Simulation summary

| Compound | Symmetry | Method | Remark | Energy of mixing from Ti8In and Mn8In in the I4/mmm structure [meV/atom] |
|---|---|---|---|---|
| Ti5Mn3In | Imm2 | r²SCAN | doubtful: it includes the strain energy of another functional's geometry | -208.1 |